First-principles data

crystal  space group  system  method  remark  result
clean TiN(100)  -  reaction Ru(EtCp)(dmpd) → Ru(EtCp)* + dmpd* (Ru(EtCp)(dmpd) = (2,4-dimethylpentadienyl)(ethylcyclopentadienyl)ruthenium) at a full inhibitor layer of bis(dimethylamino)dimethylsilane (bound by SiMe2(NMe2)2 → SiC4H12N* + C2H6N*; 1.1 per nm²), less one molecule per cell,, 1.78 nm² cell  optB88-vdW//r²SCAN+rVV10  not checked against measurements; from a constrained structure, not a true saddle; its electronic state is in doubt  Ea from the adsorbed state 2.43 eV
monoclinic HfO2  P2_1/c  W-for-Hf substitution, charge -2, spin 1, about C1 symmetry, nucleus: Hf with 7 O at 2.01 to 2.27 Å, 3.19 Å from the atom with the most spin  HSE06 hybrid DFT  hardly checked against measurements for such a metal; this charge is never the stable one; the isotropic part lacks core polarization  principal component of A(¹⁷⁷Hf) with the smallest absolute value 10.1 MHz; ¹⁷⁷Hf HFC principal value Aii (second largest in magnitude) 10.5 MHz; ¹⁷⁷Hf A-tensor eigenvalue of largest magnitude 11.2 MHz
ScPtGa  Pnma  r2SCAN structure, axes b < a < c  r²SCAN with spin–orbit coupling + Boltzmann transport with a constant mean free path  the same calculation in r2SCAN missed its lab check; so anisotropic that a polycrystal's value can lie far from the mean  apparent carrier concentration from the magnitude of the mean Hall coefficient at 295 K 7.31 ×10²² cm⁻³; μ_Hall/ℓ (T = 295 K, MFP ℓ in nm) 0.581 cm²/Vs
the aqueous oxidation of the Si-Si bond of SiH2-SiH2 in the ring SiH2(SiH2)3 (a cluster model of amorphous silicon) by H2O2  -  3 further explicit waters, etchant at 1 mol/L, one-step oxidation  LC-ωPBE-D3(BJ)/SMD//B3LYP-D4  this method missed its lab check; the change with temperature is unreliable  lg(k/s⁻¹) per bond from Eyring theory at 80 °C and c(etchant) = 1 mol/L -8.9
ZrN  Fm-3m  H diffusing interstitially, no tunneling, under 1 bar of H2, as if the solution stayed dilute and no compound formed  PBEsol + harmonic transition-state theory on rescaled r²SCAN geometries and vibrations  not checked against measurements  base-10 logarithm of the permeability in atoms per meter per second at 100 °C -15.8; base-10 logarithm of the permeability in atoms per meter per second at 400 °C 0.0; base-10 logarithm of the permeability in atoms per meter per second at 800 °C 7.3
the gas-phase reaction [SiH2]2 → 2 SiH2  -  -  CCSD(T)//PBE0-D3(BJ)  not checked against measurements  dissociation enthalpy (T = 298 K) 252.1 kJ/mol
[Ni(C6H4NO2)(H2O)4]⁺ dissolved in water  -  octahedral, triplet, ligand bound by 1 carboxyl O and 1 ring N; ligand, in any protonation state: picolinate  B3LYP-D4/C-PCM with no outer waters  -  bond length r(O-H) at the H bearing the most positive charge 0.971 Å; zero-point energy correction 504.9 kJ/mol; nickel coordination number (CN) 6
BC_ad → B_ad + Cad on rhodium (211)  -  -  RPBE//rev-vdW-DF2  -  barrier height from the adsorbed reactant to the transition state 0.46 eV